First-principles data

A Bi-on-Ca substitution (Bi_{Ca}) in ilmenite-type CaSnO3 (substituted fraction x = 1/8) was studied in r2SCAN, where its ΔE_sub equals 6.87 eV.

Pb4TeSe3 (C2/m, No. 12) was studied in PET-OMAD-S (machine-learned potential), where its formation energy from the elements equals -0.44 eV atom⁻¹.

Bi substituting for Sn in Zr5BSn3 (P63/mcm) (1 in 12) was studied in r2SCAN, where its density of electronic states g(E) within roughly 0.4 eV on either side of the Fermi level equals 0.565 states/eV per atom.

CsKNH5 (Cm, No. 8) was studied in PET-MAD-S 1.6 (machine-learned potential), where its Debye temperature derived from elastic moduli equals 198.1 K.

The (11-20) surface of HfTeH2 (R3m, No. 160) (8.9 Å thick film) was studied in LAK (remark: doubtful: it includes the strain energy of another functional's geometry), where its surface energy equals 0.45 J/m².

Within PBEsol, Zn3Al (P4/mmm, No. 123) is found to have a lowest zone-centre optic mode frequency (negative when imaginary) of 67.88 cm^-1.

Within PBEsol, a (100) slab of RuIr2Co (film thickness ca. 8 Å, Miller indices {110} in the underlying tetragonal lattice, Pt substitution at the outermost Ru positions) (remark: doubtful) is found to have a work function Φ of 5.40 eV.

The (100) surface of ZnTa2O6 (P42/mnm) (4.7 Å film) was studied in r2SCAN, where its EA equals 3.99 eV.

Within WC, the (001) surface of MgYGe (I4/mmm, No. 139) (15.1 Å thick film) is found to have a density of electronic states g(E) within roughly 0.2 eV on either side of the Fermi level of 0.304 states/eV per atom.

Within HSE06+D3(BJ), HfTiSe4 (P2/m, No. 10) (remark: doubtful: it includes the strain energy of another functional's geometry) is found to have a mixing enthalpy with respect to P-3m1 HfSe2 and P-3m1 TiSe2 of 17.62 meV per atom.

Within WC, a vanadium-on-W substitution in WCr (Pm-3m, No. 221) (25% V-doped) is found to have a density of electronic states g(E) within roughly 0.4 eV on either side of the Fermi level of 0.584 states/eV per atom.

Within r2SCAN, a Ni-on-Si substitution (Ni_{Si}) (10-fold site) in RuIr3Si2 (Pmc21, No. 26) (12.5% Ni-doped) is found to have an a of 3.998 Å, a b of 7.571 Å, a lattice constant c of 5.263 Å, a ⟨d_NN⟩ (dopant site, 10-fold coordination) of 2.607 Å and a ΔV_atom/V_atom of -0.390 %.